| compound | symmetry | system | method | result |
|---|---|---|---|---|
| NiAs-type nickel monoselenide | - | - | r2SCAN | one-dimensional rms displacement of Ni atoms at 0 K 0.045 Å; one-dimensional rms displacement of Se atoms at 0 K 0.040 Å |
| Ca₃Zn₂P₄ | #12 | at T = 600 K | r2SCAN | third- to second-order force ratio F3/F2 in percent at classical thermal displacements 30; percentage contribution of four-phonon processes to the scattering of heat-carrying phonons 11; coherence contribution to lattice thermal conductivity in percent 14 |